Measurements on Mn (I-43m) find a density of 7.39 g/cm³ (298 K) and a cohesive energy of 279 kJ/mol, or 2.89 eV per atom (enthalpy of atomisation). DFT-PBE gives Mn (space group P6/mmm, hexagonal) a density of 8.20 g/cm³, an energy above competing phases of 128 meV/atom, a cohesive energy of 3.79 eV/atom and a states at Fermi level of 1.34 per eV per atom. Experiment gives HfO2 (monoclinic, P21/c) a cohesive energy of 7.81 eV per atom (atomization enthalpy at 298 K, thermochemical cycle). Experiment gives HfO2 (tetragonal, P42/nmc) a density of 10 g/cm³. DFT-PBE predicts that HfO2 (space group Pca2_1, orthorhombic) has a density of 10.22 g/cm³ and a cohesive energy of 7.65 eV/atom. DFT (r2SCAN) gives B2FeRh5Ti2 (space group P4/mbm, tetragonal) a density of 9.11 g/cm³, an energy above competing phases of 63 meV/atom, a cohesive energy of 6.01 eV/atom and a states at Fermi level of 0.52 per eV per atom. r²SCAN+rVV10 predicts that AsTe2Tl (space group P-3m1, trigonal) has a density of 7.28 g/cm³, an energy above competing phases of 30 meV/atom, a cohesive energy of 2.72 eV/atom and a states at Fermi level of 0.02 per eV per atom. DFT (r2SCAN) gives Cl6Li2Tc (space group P-31m, trigonal) a density of 2.92 g/cm³, an energy above competing phases of 29 meV/atom and a cohesive energy of 3.35 eV/atom. DFT (r2SCAN) predicts that NO2YZr (space group Pnma, orthorhombic) has a density of 5.73 g/cm³ and a cohesive energy of 7.09 eV/atom. DFT (r2SCAN) predicts that ordered Cs0.5Rb0.5F (space group R-3m, rhombohedral) has a density of 4.31 g/cm³, an energy above competing phases of 6 meV/atom and a cohesive energy of 3.65 eV/atom. As measured, GeNb3S6 (2H-NbS2 superstructure, hexagonal) has a density of 4.64 g/cm³ (calculated from lattice parameters, X-ray). DFT-PBE gives GeNb3S6 (space group P6_3/mcm, hexagonal) a density of 4.50 g/cm³, an energy above competing phases of -46 meV/atom, a cohesive energy of 5.33 eV/atom and a states at Fermi level of 0.31 per eV per atom. DFT-PBE predicts that Bi2ILaO4 (space group P4/mmm, tetragonal) has a density of 7.71 g/cm³, an energy above competing phases of -60 meV/atom and a cohesive energy of 4.77 eV/atom. vdW-DF3-opt2 gives I3RbSr (space group R3c, rhombohedral) a density of 3.83 g/cm³ and an energy above competing phases of 47 meV/atom. DFT-PBE gives BRhZr (space group P-62m, hexagonal) a density of 8.40 g/cm³, an energy above competing phases of 103 meV/atom, a cohesive energy of 6.87 eV/atom and a states at Fermi level of 0.34 per eV per atom. r²SCAN+U gives Cr2HMoO6 (space group Pmn2_1, orthorhombic) a density of 5.09 g/cm³ and an energy above competing phases of 43 meV/atom. r²SCAN+rVV10 gives F39K35Pt (space group P4/m, tetragonal) (treated as non-magnetic) a density of 2.63 g/cm³ and a cohesive energy of 3.84 eV/atom. r²SCAN+U predicts that CuF3FeO (space group C2/m, monoclinic) has a density of 4.76 g/cm³ and an energy above competing phases of 71 meV/atom. r²SCAN+U+rVV10 predicts that Br4MnMo (space group P-42c, tetragonal) has a density of 4.23 g/cm³ and an energy above competing phases of 163 meV/atom. Experiment gives GeNiTi (NiTiSi type, Pnma) a density of 7.11 g/cm³ (293 K, X-ray density, X-ray diffraction). DFT (r2SCAN) predicts that GeNiTi (space group R3m, rhombohedral) has a density of 6.91 g/cm³, an energy above competing phases of 45 meV/atom, a cohesive energy of 5.11 eV/atom and a states at Fermi level of 0.09 per eV per atom. DFT (r2SCAN) gives MgO6Rb (space group R-3, rhombohedral) a density of 3.05 g/cm³, an energy above competing phases of 138 meV/atom and a cohesive energy of 3.41 eV/atom. r²SCAN+U+rVV10 predicts that Rb4Fe3Cl12 (space group R-3m) has a density of 3.25 g/cm³ and an energy above competing phases of 15 meV/atom. DFT (r2SCAN) predicts that F6Sr2Zn (space group R-3, rhombohedral) has a density of 4.64 g/cm³ and a cohesive energy of 4.73 eV/atom. As measured, MnSe (Fm-3m) has a density of 5.45 g/cm³ and a cohesive energy of 680 kJ/mol (heats of formation). DFT (r2SCAN) gives MnSe (space group P-3m1) a density of 4.38 g/cm³, an energy above competing phases of 42 meV/atom and a cohesive energy of 3.78 eV/atom. DFT-PBE predicts that NiTaTe2 (space group Pmna, orthorhombic) has a density of 8.35 g/cm³, an energy above competing phases of -2 meV/atom, a cohesive energy of 4.81 eV/atom and a states at Fermi level of 0.52 per eV per atom. Experiment gives CsMoO2F3 (phase not stated) a density of 4.19 g/cm³ (powder, direct density measurement). DFT (r2SCAN) gives CsMoO2F3 (space group Imma) a density of 4.11 g/cm³ and a cohesive energy of 4.80 eV/atom. DFT (r2SCAN) predicts that SrCa2Hf3N6 (space group C2/m) has a density of 8.09 g/cm³, an energy above competing phases of 21 meV/atom and a cohesive energy of 6.21 eV/atom. DFT (r2SCAN) gives SrNbF6 (space group Fm-3m) a density of 2.87 g/cm³, an energy above competing phases of 65 meV/atom and a cohesive energy of 5.30 eV/atom.